r2SCAN meta-GGA predicts that a neutral Se vacancy in Sc6AsSe5 (space group C2/m) has a M_tot(with vacancy) − M_tot(pristine) of 0.00 μB.
r2SCAN meta-GGA gives orthorhombic Hf2ScN3 (space group Immm) a formation enthalpy of -2.05 eV/atom.
r2SCAN meta-GGA gives AgMgGaSe3 (space group C2221) a shear modulus of 18 GPa and a modulus of elasticity in tension of 49 GPa.
r2SCAN+rVV10 gives rhombohedral SmK3Cl6 (space group R3) (remark: 4f moments left out) a net spin moment of 0.00 Bohr magnetons per atom.
r2SCAN+rVV10 gives a (0001)-oriented surface of rhombohedral Sr2Sb (space group R-3m) a vacuum work function of 2.64 eV.
r2SCAN meta-GGA gives orthorhombic Rh2S3 (space group Pbcn) a net spin moment of 0.00 Bohr magnetons per atom.
r2SCAN meta-GGA predicts that orthorhombic Ti2CaSrO6 (space group Cmcm) has a calculated electronic band gap of 2.48 eV.
r2SCAN meta-GGA predicts that cubic MoC has a volumetric mass density of 8.65 g cm⁻³, a ΔE vs. competing phases of 318 meV/atom, a cohesive energy of 6.46 eV/atom and a DOS at E_F of 0.58 per eV per atom. As measured, it has a density of 9.15 g/cm³ (fcc).
r2SCAN0 predicts that triclinic Zr7RhSr8O24 (space group P-1) has a volumetric mass density of 5.64 g cm⁻³ and a ΔE vs. competing phases of 5 meV/atom.
r2SCANh gives Ba15MoP48 (space group P1) a volumetric mass density of 3.76 g cm⁻³ and a ΔE vs. competing phases of 74 meV/atom.
r2SCANh predicts that monoclinic Ga7ScBi24O48 (space group Cm) has a calculated E_g (with SOC) of 3.13 eV, a volumetric mass density of 8.33 g cm⁻³ and a ΔE vs. competing phases of 75 meV/atom.
r2SCAN meta-GGA predicts that monoclinic Ta11LiSi24 (space group C2) has a net spin moment of 0.00 Bohr magnetons per atom.